Calculated properties

2H-niobium(IV) selenide, Sb-for-Se substitution (SbSe), 1 in every 36 substituted by HSE06+D3(BJ) (remark: doubtful: the cells may differ in a second way, such as a distortion that only some of them made, so their differences needn't come from the stated change) → substitution energy E_sub 1.4 eV
Zr3TaPt2Ge4 (Cm, No. 8) by SevenNet-0 (machine-learned potential) → ΔH_f -0.7 eV per atom
YbAu3 (Pmmn, No. 59), (100) face, 9.9 Å thick film by DFT (PBEsol) → surface energy per unit area 0.9 J m-2
LiCuIn2Se4 (I-42m, No. 121), neutral vacancy on the Se sublattice (VSe), 32-atom supercell, referenced to the pure elements by DFT (PBEsol) → energy of formation 2.4 eV
ScCoGa3 (Pm-3m, No. 221), neutral Sc-on-Ga antisite defect (ScGa) (14-fold site), 30-atom supercell, referenced to the pure elements by DFT (r2SCAN) → energy of formation -0.3 eV
Cu2ZrS3, atomically thin sheet by HISS → E_vac − E_CBM 4.4 eV
BaZnGe (P63/mmc, No. 194), (11-20) face, 8.8 Å thick film by hybrid DFT (HSE06) (remark: doubtful: this k-mesh is coarse for a metal) → E_vac − E_CBM 2.6 eV
ScCo2ZnGe2 (P-3m1, No. 164), (11-20) face, 7.9 Å thick film by hybrid DFT (HSE06) → WF 4.4 eV